m-hafnium oxide, Ti–N complex (Ti_Hf–N_O), charge -1, on the O site with 4 Hf at 2.14 to 2.25 Å, atom: Ti with 1 N at 1.94 Å and 6 O at 1.96 to 2.35 Å, part of the defect
functional: HSE06 ΔSCF on r2SCAN geometries
remark: such values missed their lab check, which had only other elements
Ti 2p core-level binding energy shift relative to substitutional Ti on the Hf site in charge state 0: -1.05 eV

Pt_6 on β-Si3N4(10-10) (4.5 NH2 nm⁻² and 4.5 NH nm⁻²), lowest flat-lying form
functional: r2SCAN+rVV10
remark: a lower flat form between the capping groups may have been missed; the flat form isn't level
shortest Pt-Pt distance in the cluster: 2.44 Å
minimum distance to surface N atoms: 2.11 Å
Bader net charge on the supported cluster (positive = electron-deficient): -0.65 e
net Hirshfeld spin moment of the cluster: 0.0 μB
adhesion energy relative to the free cluster frozen in its supported geometry (positive = bound): 7.25 eV

amorphous oxide of Ga and Zn in the atomic ratio 2:1, Ga atom (bonded to 4 O; 2.98 Å from the defect) at interstitial H (charge +1; as a hydroxyl; nearest metals Ga at 2.3 Å, Zn at 2.6 Å, Zn at 2.6 Å, Ga at 3.0 Å and Zn at 3.3 Å)
functional: HSE06 on r2SCAN geometries
remark: such values missed their lab check; a learned potential made the glass
C_Q(⁷¹Ga): 14.0 MHz

monoclinic Al7ScN8 in Cm, no. 8, Ba at the Al position (Ba_Al), an ordered alloy, on the 2a site with 4 N neighbours at a mean 1.91 Å
functional: HSE06
remark: a lower state may be missing; not checked against measurements
emission FWHM at 300 K for electron capture in charge state 0: 0.60 eV

hexagonal lanthanum oxide, Sb at the La position (Sb_La), charge +1, spin 1/2, about C3v symmetry, nucleus: O with 4 La at 2.35 to 2.48 Å, 3.99 Å from the atom with the most spin
functional: DD-PBE0 on HSE06 geometries
remark: this charge is never the stable one
¹⁷O Fermi contact term: -1.68 MHz
axial component of the ¹⁷O hyperfine tensor, (A∥ − A_iso)/2: -1.20 MHz
nuclear quadrupole coupling constant of ¹⁷O: -0.58 MHz
Voronoi spin population of the atom: 0.012 electrons

amorphous oxide of In and Zn in the atomic ratio 1:2, O atom (bonded to 1 In and 3 Zn; 2.30 Å from the defect) at interstitial H (charge -1; as H on metal; nearest metals In at 1.8 Å, Zn at 1.9 Å, Zn at 2.1 Å, In at 2.9 Å and In at 2.9 Å)
functional: HSE06 on r2SCAN geometries
remark: such values missed their lab check; a learned potential made the glass; usually not the lowest form at this charge
C_Q (e²qQ/h) of ¹⁷O: -3.11 MHz

the product complex of the gas-phase protolysis Ni(CH2CHCH2)Cp + CH3C(O)OH → Ni(CH3C(O)O)Cp + CH3CHCH2, singlet
functional: PW6B95-D3(BJ)//ωB97X-D3(BJ)
remark: not checked against measurements
298 K enthalpy referenced to the isolated reactants: -44.8 kJ mol⁻¹

unsupported (100) thin film of fluorite-structured CeO2 (Fm-3m) with 6 cation layers, at +2% biaxial strain, bare
functional: one-shot HSE06 on r2SCAN+rVV10 orbitals and geometries
remark: not checked against measurements
γ_surf (mean of both faces, relative to the equally strained crystal): 1.46 J/m2
energy relative to the bulk cubic (fluorite, Fm-3m) phase without strain: 531.5 meV per cation
energy of the equally strained crystal that it was cut from relative to the bulk cubic (fluorite, Fm-3m) phase without strain: 67.5 meV per cation